Simulation summary

RPBE//rev-vdW-DF2 run on Rh(CH2CHCH2)(CO)2_ads → Rh(CH2CHCH2)(CO)_ads + CO_ads on the Rh(211) slab (areal density of preadsorbed CO = 7.5 nm⁻²), A = 1.07 nm² (remark: it binds differently on the clean surface) finished: transition-state energy relative to that on the clean surface, both referenced to the gas phase = 3.86 eV
ωB97X-D3(BJ) run on the gas-phase abstraction Si(CH3)3(N(CH3)2) + O → Si(CH2)(CH3)2(N(CH3)2) + OH finished: Δ‡S at 298 K and 1 bar (triplet path, vs. separated reactants) = -120.9 J/(mol K), zero-point component of ΔH‡ for the S = 1 pathway vs. separated reactants = -15.1 kJ/mol
r²SCAN run on amorphous In-Ga-Zn oxide (In:Ga:Zn = 1:4:1), O atom (bonded to 2 In, 1 Ga and 1 Zn; 3.26 Å from the defect) at interstitial H (charge -1; as a hydroxyl; nearest metals Ga at 2.5 Å, In at 2.7 Å, In at 2.8 Å, In at 3.2 Å and Ga at 3.2 Å) (remark: such values missed their lab check; a learned potential made the glass; metals trap two of the electrons, and in HSE06 such forms are almost never as stable as charge +1) finished: oxygen-17 quadrupolar coupling C_Q = -3.04 MHz, EFG asymmetry parameter η = 0.58
harmonic transition-state theory on r2SCAN+rVV10//rev-vdW-DF2 run on cleavage of CHC* into C2* and H* on the Al/Cu-terminated (101) surface of θ-phase CuAl2 (remark: the same calculation in rev-vdW-DF2 missed its lab check on barriers; the surface itself rearranges) finished: log10(kf/s⁻¹) at 200 °C = -1.9, log10(kf/s⁻¹) at 300 °C = 0.8, log10(kf/s⁻¹) at 400 °C = 2.7, 300 °C reverse rate constant per site at unit coverages, log10(k/s⁻¹) = 3.4
r2SCAN+rVV10 run on (110) facet of NiF2, top Ni atom (originally bonded to 5 F) carrying 1 py (py = pyridine), cell area 1.20 nm² finished: net Bader charge on the Ni atom = 1.43 e, total Bader charge of the ligands = 0.16 e, distance the Ni atom is displaced outwards = 0.16 angstrom, shortest Ni-surface bond distance, d_min = 2.02 angstrom, number of remaining Ni–surface bonds = 5
r²SCAN run on CuAu-I ordered In0.5Ga0.5As, Si_{In}–V_{Ga} center, In and Ga in alternate (001) planes (the real alloy is mostly random), charge -2, C1 symmetry, local vibrational mode: the highest of 3 finished: fraction of the mode's kinetic energy localized on the defect's Si atom = 0.83, mode kinetic energy fraction on As at 2.37 Å from the defect's Si = 0.11, mode kinetic energy fraction on As at 2.42 Å from the defect's Si = 0.04, polar angle θ of the displacement relative to c (defect Si) = 42 deg
RPBE on r2SCAN geometries run on tetragonal Nb4N3 [I4/mmm, No. 139], Zn_{N}, most stable of the symmetry-inequivalent sites (remark: not checked against measurements) finished: defect formation energy of dissolved Zn, chemical potentials set by bulk Zn and N2 = 5.74 eV
PBEsol on r2SCAN geometries run on hexagonal Hf (hafnium metal) [P6_3/mmc, No. 194], Be dissolved (remark: the same calculation in r2SCAN missed its lab check on differences between solutes) finished: activation energy for vacancy-mediated diffusion at equilibrium, referenced to the most stable site = 3.25 eV
r2SCAN with semicore states run on amorphous In-Ga mixed oxide with a molar In-to-Ga ratio of 2:1, O atom (bonded to 2 In and 2 Ga at 1.94 to 2.23 Å), no defects, quench #5 (remark: such values missed their lab check; a learned potential made the glass) finished: oxygen-17 quadrupolar coupling C_Q = -2.62 MHz
TASK on r2SCAN+rVV10 geometries run on 2H-WSe2 (P63/mmc) with Ru on 4.17% of the W sites (6.7×10²⁰ cm⁻³), bulk layered crystal, periodic array of neutral dopants, at the undoped r2SCAN+rVV10 lattice, site symmetry mm2, no spin-orbit coupling (remark: not checked against measurements; another form is close in energy, and other methods may prefer it) finished: calculated mean energy of the second-lowest impurity band in the gap above the valence band edge = 1.27 eV, calculated bottom of the second-lowest impurity band in the gap above the valence band edge = 1.12 eV, calculated E_top(second-lowest impurity band, in gap) − E_VBM = 1.34 eV, filling fraction of the second-lowest in-gap impurity band = 0.0 %, share on Ru of the second-lowest impurity band in the gap = 26 %, share of the second-lowest impurity band in the gap residing on Ru's neighboring atoms = 13 %
r2SCAN+rVV10 on rev-vdW-DF2 geometries run on bare anatase TiO2(101), ordered monolayer of the alcohol C10H5F17O (R-OH → RO* + H*, R = 1H,1H,2H,2H-perfluorodecyl, H* on a surface anion), 2.58 molecules per nm², 1 per cell (remark: not checked against measurements; protons moved, so the layer isn't quite the equation's product) finished: average reaction energy per adsorbate (uncoated surface and gas as reference, negative = favourable) = -1.96 eV
rev-vdW-DF2 run on CH3O(ads) on HfN(100) with Hf/N termination (remark: this method missed its lab check) finished: energy of formation from CH4(g), H2O(g) and H2(g) = -0.74 eV